1. normal Si–Si bond plus one extra F atom near the interface of SiO2 with Si0.5Ge0.5(001) pseudomorphically strained to Si, in the Si0.5Ge0.5, 1.6 Å away from interface 1: HISS (remark: one site in one model; not checked against measurements) passivation energy referenced to molecular F2 (negative = exothermic, E_F at mid-gap of Si0.5Ge0.5) -3.15 eV, defect passivation reaction energy from HF evolving 1/2 H2, exothermic negative, E_F at midgap of Si0.5Ge0.5 -0.11 eV
2. O vacancy with added F near the Al2O3/In-terminated InAs(001) interface, 0.4 Å into the amorphous Al2O3 from interface 1, the upper cation-terminated (001) face of InAs against Al2O3: hybrid DFT (HSE06) (remark: one site in one model; includes a wider rearrangement of the stack; a lower structure may be missing; not checked against measurements) passivation energy referenced to molecular F2 (negative = exothermic, E_F at mid-gap of InAs) -4.68 eV, defect passivation reaction energy from HF evolving 1/2 H2, exothermic negative, E_F at midgap of InAs -1.78 eV